Within PBE force theorem, Monte Carlo, Mn2FePd6Cu in I-4m2 (transition: Néel) is found to have a Néel temperature T_N from force-theorem exchange parameters of 427 K.